* Pt$_{2}$PdCoGe$_{2}$Si$_{2}$ (space group I4mm, #107): MACE-MPA-0 (machine-learned potential) shear modulus (Hill average) 49.33 GPa, Young's modulus (Hill average) 134.5 GPa, highest zone-centre vibration of the computed cell 341.1 cm⁻¹, energy of mixing from PdPtGeSi and CoPtGeSi in the P4mm structure 8.413 meV/atom
* Si$_{5}$Ge$_{3}$Sn$_{2}$ (space group R3m, #160): PET-OMAD-S (machine-learned potential) shear modulus (Hill average) 35.10 GPa, Young's modulus (Hill average) 89.58 GPa, elastic constant C11 118.4 GPa, elastic constant C12 42.60 GPa, elastic constant C13 36.65 GPa, elastic constant C33 131.6 GPa
* Mo$_{3}$TiCN$_{3}$ (space group P3m1, #156): PET-OMAD-S (machine-learned potential) shear modulus (Hill average) 178.6 GPa, Young's modulus (Hill average) 448.1 GPa, elastic constant C11 523.1 GPa, elastic constant C12 183.2 GPa, elastic constant C13 175.2 GPa, elastic constant C33 633.7 GPa
* K2Pb3P (space group R-3m): PET-OMat-S (machine-learned potential) (remark: doubtful: it relaxed to a cell whose proportions differ from the given one's by over 8%) shear modulus (Hill average) 12.38 GPa, Young's modulus (Hill average) 31.98 GPa, highest zone-centre vibration of the computed cell 122.9 cm⁻¹, energy of mixing from KPb2 and KP2 in the Fd-3m structure 25.43 meV/atom, Poisson's ratio (Hill average) 0.291, longitudinal speed of sound in a polycrystal 2.624 km/s
* InGaSe2 (space group P-3m1): MACE-MPA-0+D3(BJ) (machine-learned potential) shear modulus (Hill average) 18.38 GPa, Young's modulus (Hill average) 46.68 GPa, elastic constant C11 77.08 GPa, elastic constant C12 27.33 GPa, elastic constant C13 12.62 GPa, elastic constant C33 54.12 GPa
* NiPtGeSi (space group Pmn2$_{1}$, #31): SevenNet-l3i5 (machine-learned potential) shear modulus (Hill average) 38.84 GPa, Young's modulus (Hill average) 107.2 GPa
* Ta2NbCN2 (space group Amm2): PET-OMAD-S (machine-learned potential) shear modulus (Hill average) 162.1 GPa, Young's modulus (Hill average) 409.3 GPa, highest zone-centre vibration of the computed cell 761.9 cm⁻¹, energy of mixing from Ta3CN2 and Nb3CN2 in the Amm2 structure -15.89 meV/atom
* Ga6PNAs4 (space group Cm): PET-OMAD-S (machine-learned potential) shear modulus (Hill average) 41.70 GPa, Young's modulus (Hill average) 105.5 GPa, highest zone-centre vibration of the computed cell 536.2 cm⁻¹, energy of mixing from Ga3PAs2 and Ga3NAs2 in the Cm structure 15.18 meV/atom
* Al$_{7}$Ni (space group I4/mmm, #139): MACE-MPA-0 (machine-learned potential) shear modulus (Hill average) 26.08 GPa, Young's modulus (Hill average) 71.90 GPa, elastic constant C11 144.9 GPa, elastic constant C12 74.69 GPa, elastic constant C13 75.93 GPa, elastic constant C33 143.0 GPa
* AlMn$_{2}$Y$_{2}$Sb (space group Amm2, #38): MACE-MPA-0 (machine-learned potential) shear modulus (Hill average) 34.15 GPa, Young's modulus (Hill average) 84.44 GPa, Poisson's ratio (Hill average) 0.236, longitudinal speed of sound in a polycrystal 4.192 km/s, transverse speed of sound in a polycrystal 2.463 km/s, elastic Debye temperature 292.5 K
* SnHfGe$_{2}$O$_{8}$ (space group C222, #21): DFT-PBE shear modulus (Hill average) 59.45 GPa, Young's modulus (Hill average) 158.6 GPa, highest zone-centre vibration of the computed cell 805.2 cm⁻¹, energy of mixing from SnGeO4 and HfGeO4 in the I-4m2 structure 4.316 meV/atom, Poisson's ratio (Hill average) 0.334, longitudinal speed of sound in a polycrystal 6.173 km/s
* Si3Ge5 (space group P-43m): DFT (r2SCAN) shear modulus (Hill average) 60.69 GPa, Young's modulus (Hill average) 145.8 GPa, energy of mixing from Si and Ge in the Fd-3m structure 18.35 meV/atom, Poisson's ratio (Hill average) 0.201, Vickers hardness (empirical estimate) 9.164 GPa, longitudinal speed of sound in a polycrystal 6.174 km/s
* Fe$_{2}$Mn$_{2}$NbTi (space group Cmc2$_{1}$, #36): PET-OMat-S (machine-learned potential) shear modulus (Hill average) 64.22 GPa, Young's modulus (Hill average) 169.9 GPa, highest zone-centre vibration of the computed cell 332.9 cm⁻¹, energy of mixing from TiNbFe4 and TiNbMn4 in the P63mc structure 9.283 meV/atom
* Hf2ZrSi3N8 (space group P1): PET-OMAD-S (machine-learned potential) shear modulus (Hill average) 71.08 GPa, Young's modulus (Hill average) 184.1 GPa, highest zone-centre vibration of the computed cell 899.0 cm⁻¹, energy of mixing from Zr3Si3N8 and Hf3Si3N8 in the R3 structure 0.565 meV/atom, Poisson's ratio (Hill average) 0.295, longitudinal speed of sound in a polycrystal 6.093 km/s
* AlIn3P2Sb2 (space group Fmm2): PET-MAD-S 1.6 (machine-learned potential) shear modulus (Hill average) 26.55 GPa, Young's modulus (Hill average) 68.64 GPa, highest zone-centre vibration of the computed cell 374.2 cm⁻¹, energy of mixing from In2PSb and Al2PSb in the P-4m2 structure 3.729 meV/atom, Poisson's ratio (Hill average) 0.292, Vickers hardness (empirical estimate) 4.010 GPa
* ScAlO3 (space group R3c): SevenNet-l3i5 (machine-learned potential) shear modulus (Hill average) 95.96 GPa, Young's modulus (Hill average) 245.4 GPa, elastic constant C11 356.6 GPa, elastic constant C12 164.0 GPa, elastic constant C13 102.9 GPa, elastic constant C33 254.6 GPa [expt.: ScAlO3 (perovskite, Pnma): shear modulus = 140 GPa (isotropic aggregate value)]
* Co$_{8}$NbTa$_{2}$Ti (space group P3m1, #156): MACE-MPA-0 (machine-learned potential) shear modulus (Hill average) 64.50 GPa, Young's modulus (Hill average) 175.3 GPa, elastic constant C11 319.3 GPa, elastic constant C12 167.2 GPa, elastic constant C13 152.2 GPa, elastic constant C33 286.0 GPa
* AlGa$_{2}$InSb$_{4}$ (space group Cm, #8): SevenNet-l3i5 (machine-learned potential) shear modulus (Hill average) 16.37 GPa, Young's modulus (Hill average) 42.29 GPa, Poisson's ratio (Hill average) 0.292, Vickers hardness (empirical estimate) 2.472 GPa, longitudinal speed of sound in a polycrystal 3.313 km/s, transverse speed of sound in a polycrystal 1.796 km/s
* BaSrZrTiO6 (space group F-43m): rigid-ion Morse (force field) shear modulus (Hill average) 90.65 GPa, Young's modulus (Hill average) 231.1 GPa, highest zone-centre vibration of the computed cell 890.0 cm⁻¹, Poisson's ratio (Hill average) 0.275, longitudinal speed of sound in a polycrystal 7.166 km/s, transverse speed of sound in a polycrystal 3.993 km/s
* ZrZn$_{2}$Cu$_{4}$GeS$_{8}$ (space group Amm2, #38): PET-MAD-S 1.6 (machine-learned potential) shear modulus (Hill average) 24.82 GPa, Young's modulus (Hill average) 67.30 GPa, highest zone-centre vibration of the computed cell 385.5 cm⁻¹, energy of mixing from Cu2ZnZrS4 and Cu2ZnGeS4 in the I-42m structure 3.270 meV/atom
* SiGe$_{7}$ (space group P$\bar{4}$3m, #215): GFN1-xTB (tight binding) shear modulus (Hill average) 34.87 GPa, Young's modulus (Hill average) 89.85 GPa, energy of mixing from Si and Ge in the Fd-3m structure -19.02 meV/atom, Poisson's ratio (Hill average) 0.288, Vickers hardness (empirical estimate) 5.266 GPa, longitudinal speed of sound in a polycrystal 5.027 km/s
* Zn4ZrP2As2 (space group P4/mmm): SevenNet-0 (machine-learned potential) shear modulus (Hill average) 20.52 GPa, Young's modulus (Hill average) 56.40 GPa, elastic constant C11 116.8 GPa, elastic constant C12 47.83 GPa, elastic constant C13 53.65 GPa, elastic constant C33 132.9 GPa
* GaSc$_{2}$N$_{3}$ (space group Immm, #71): PET-OMat-S (machine-learned potential) shear modulus (Hill average) 113.0 GPa, Young's modulus (Hill average) 283.8 GPa, Poisson's ratio (Hill average) 0.256, longitudinal speed of sound in a polycrystal 8.254 km/s, transverse speed of sound in a polycrystal 4.725 km/s, elastic Debye temperature 702.1 K
* Ga$_{2}$InSb$_{3}$ (space group I$\bar{4}$m2, #119): PET-MAD-S 1.6 (machine-learned potential) shear modulus (Hill average) 25.45 GPa, Young's modulus (Hill average) 64.33 GPa, elastic constant C11 83.73 GPa, elastic constant C12 17.66 GPa, elastic constant C13 34.35 GPa, elastic constant C33 68.37 GPa
* InSc$_{5}$N$_{6}$ (space group C2/m, #12): PET-OMat-S (machine-learned potential) shear modulus (Hill average) 130.1 GPa, Young's modulus (Hill average) 316.8 GPa
* MnMg$_{2}$B$_{6}$ (space group C2/m, #12): SevenNet-0 (machine-learned potential) shear modulus (Hill average) 108.4 GPa, Young's modulus (Hill average) 276.0 GPa
* cadmium oxide (space group Fm$\bar{3}$m, #225): DFT-PBE (remark: doubtful) shear modulus (Hill average) 43.14 GPa, Young's modulus (Hill average) 116.2 GPa, elastic constant C11 178.5 GPa, elastic constant C12 99.58 GPa, elastic constant C44 45.77 GPa, Poisson's ratio (Hill average) 0.346
* Bi$_{3}$SbSn$_{4}$O$_{14}$ (space group R$\bar{3}$m, #166): SevenNet-0 (machine-learned potential) shear modulus (Hill average) 65.70 GPa, Young's modulus (Hill average) 172.6 GPa, highest zone-centre vibration of the computed cell 653.1 cm⁻¹, Poisson's ratio (Hill average) 0.313, longitudinal speed of sound in a polycrystal 5.551 km/s, transverse speed of sound in a polycrystal 2.895 km/s
* Si$_{5}$Ge$_{2}$Sn$_{3}$ (space group R3m, #160): MACE-MPA-0 (machine-learned potential) shear modulus (Hill average) 26.76 GPa, Young's modulus (Hill average) 71.07 GPa, elastic constant C11 107.1 GPa, elastic constant C12 51.41 GPa, elastic constant C13 46.05 GPa, elastic constant C33 118.7 GPa
* La2FeO2S2 (space group C2/m): PET-OMat-S (machine-learned potential) shear modulus (Hill average) 35.93 GPa, Young's modulus (Hill average) 94.38 GPa
* GaAl$_{3}$In$_{2}$Sb$_{2}$As$_{4}$ (space group C2, #5): PET-OMAD-S+D3(BJ) (machine-learned potential) shear modulus (Hill average) 25.96 GPa, Young's modulus (Hill average) 68.14 GPa, highest zone-centre vibration of the computed cell 350.7 cm⁻¹, energy of mixing from InAl2SbAs2 and InGa2SbAs2 in the Imm2 structure 6.934 meV/atom, Poisson's ratio (Hill average) 0.312, Vickers hardness (empirical estimate) 3.920 GPa
* AlCo$_{3}$Fe$_{2}$ (space group P4/mmm, #123): EAM (force field) shear modulus (Hill average) 62.70 GPa, Young's modulus (Hill average) 165.4 GPa, elastic constant C11 195.9 GPa, elastic constant C12 141.8 GPa, elastic constant C13 130.8 GPa, elastic constant C33 176.7 GPa